1. rhombohedral Cs4RbK3Br8 in R-3m, rhombohedral: r2SCAN+rVV10 conduction-band density-of-states effective mass 0.38 m_0, CB effective density of states at 300 K 6e+18 cm⁻³, gap to the next-higher conduction band 0.55 eV, hole effective mass mh* 3.7 m_0, hole DOS effective mass 6.2 m_0, VB effective density of states at 300 K 3.8e+20 cm⁻³
2. trigonal BaCu2Se2 in P-3m1, trigonal: r2SCAN meta-GGA conduction-band density-of-states effective mass 0.16 m_0, CB effective density of states at 300 K 1.6e+18 cm⁻³, gap to the next-higher conduction band 0.65 eV, hole effective mass mh* 0.61 m_0, hole DOS effective mass 1.2 m_0, VB effective density of states at 300 K 3.1e+19 cm⁻³
3. monoclinic C11H10Br2N4 in C2/c, monoclinic: r2SCAN+rVV10 conduction-band density-of-states effective mass 6.7 m_0, CB effective density of states at 300 K 4.3e+20 cm⁻³, gap to the next-higher conduction band 0.00 eV, hole effective mass mh* 12 m_0, hole DOS effective mass 8.7 m_0, VB effective density of states at 300 K 6.4e+20 cm⁻³
4. Mn3Cr3Te2O16 in P1: r2SCAN+U conduction-band density-of-states effective mass 2.1 m_0, CB effective density of states at 300 K 7.5e+19 cm⁻³, energy difference from the first conduction band to the next with the same spin 0.26 eV, separation between Ec↑ and Ec↓ 1.23 eV, hole effective mass mh* 1.9 m_0, hole DOS effective mass 2.0 m_0
5. tetragonal Ra3Sc2O5F2 in I4/mmm, tetragonal: r2SCAN meta-GGA conduction-band density-of-states effective mass 0.47 m_0, CB effective density of states at 300 K 8.1e+18 cm⁻³, gap to the next-higher conduction band 0.40 eV, hole effective mass mh* 2.2 m_0, hole DOS effective mass 4.6 m_0, VB effective density of states at 300 K 2.5e+20 cm⁻³
6. orthorhombic MgUB2O7 in Pbcm, orthorhombic: r2SCAN meta-GGA conduction-band density-of-states effective mass 28 m_0, CB effective density of states at 300 K 3.7e+21 cm⁻³, gap to the next-higher conduction band 0.00 eV, hole effective mass mh* 4.1 m_0, hole DOS effective mass 6.2 m_0, VB effective density of states at 300 K 3.9e+20 cm⁻³
7. monoclinic Rb6AuI2Br3 in C2/m, monoclinic: r2SCAN+rVV10 conduction-band density-of-states effective mass 2.2 m_0, CB effective density of states at 300 K 8.3e+19 cm⁻³, gap to the next-higher conduction band 0.35 eV, hole effective mass mh* 5.7 m_0, hole DOS effective mass 7.7 m_0, VB effective density of states at 300 K 5.4e+20 cm⁻³
8. Li4CuTeO6 in C2: r2SCAN meta-GGA conduction-band density-of-states effective mass 16 m_0, CB effective density of states at 300 K 1.6e+21 cm⁻³, energy difference from the first conduction band to the next with the same spin 1.63 eV, hole effective mass mh* 22 m_0, hole DOS effective mass 14 m_0, VB effective density of states at 300 K 1.4e+21 cm⁻³